DFT-r2SCAN predicts that Ba2Au6Sn3 (space group P-62m) has an unscreened Drude plasma energy of 3.68 eV, an unscreened plasma energy (minimum over polarisation directions) of 3.53 eV, a lowest plasmon energy of 10.62 eV, a negative of the ratio of the real to the imaginary part of the permittivity at 633 nm of 0.41, a solar energy absorption of an opaque layer of 43 % and a T_vis of a 10 nm film of 38 %.